With PBEsol ΔSCF on r²SCAN+rVV10 geometries, we obtain for an F atom (bonded to Mo, and to Al of the surface) of intact adsorbed MoF6 on a-Al2O3 functionalized with OH at 7.2 groups/nm² (at a coverage of 0.90/nm²) (remark: its lab check passed, but had no case like this; one small patch, and a learned potential made the glass; the surface is metastable, as it has a lower form; includes a rearrangement of the slab; at best metastable, as a reacted form is lower; a bond of the surface opens) a F 1s core-level binding energy (CLBE, from the surface's pre-adsorption vacuum level, aligned to one measured peak) of 690.34 eV.